DFT results

We ran r²SCAN on an excess electron self-trapped as a small polaron in pyrochlore scandium pyrosilicate and found that its self-trapping energy is 0.60 eV, its level position below the CBM is 1.41 eV and its lattice distortion energy is 0.81 eV.

We ran HSE06 on Hg2BeTe3(010) surface [Cmc21, orthorhombic] (Te-terminated, with Be beneath, from the bulk band edges) and found that its VBM depth below vacuum is 5.35 eV.

We ran r²SCAN on SrMg5P4(10-10) surface [P-3m1, trigonal] (terminated by half a layer of Mg2P2, with half a layer of Mg2P2 and SrMg beneath) and found that its surface energy per unit area is 0.89 J/m2.

We ran r²SCAN on the (101) surface of BaMnAsF [P4/nmm] (ending in As over MnF) and found that its energy of occupied surface states above the valence band maximum is 0.20 eV and its directionally averaged tensile surface stress is 0.3 N/m.